| Compound | System | Method | Remark | Result |
|---|---|---|---|---|
| hydroxylated anatase TiO2(001), with 4.7 terminal OH per nm², after replacing 3.1 OH per nm² by Br | cell area 1.28 nm² | r2SCAN+rVV10 | - | average Bader charge on added Br atoms coordinated to 2 Ti -0.61 e; average Br-Ti distance for added Br with 2 bonded Ti neighbors 2.637 angstrom |
| Ag(111) slab, initially bare, with Cl surface coverage of 20.8 atoms per square nanometre | cell area 0.86 nm² | r2SCAN+rVV10 | a rebuilt layer, which a real surface needn't reach | average Bader effective charge of introduced Cl bonded to 5 Ag, at least one at a height exceeding 0.6 Å above that Cl -0.58 e; average bond distance r(Cl–Ag) for added Cl located more than 0.6 Å below the topmost of its 5 bonded Ag 2.758 angstrom |
| initially clean monoclinic HfO2(-111) with 1.5 O per nm² each replaced by 2 F | cell area 1.31 nm² | r2SCAN+rVV10 | - | average Bader charge on added F atoms coordinated to 1 Hf -0.78 e; average F-Hf distance for added F with 1 bonded Hf neighbors 2.029 angstrom |
| O/ML-MoS2 at 2.9 O per nm² | cell area 1.40 nm² | r2SCAN+rVV10 | this coverage is unstable against its neighbours, or a lower structure was missed | average Bader charge on added O atoms coordinated to 1 S -1.20 e; average O-S distance for added O with 1 bonded S neighbors 1.469 angstrom |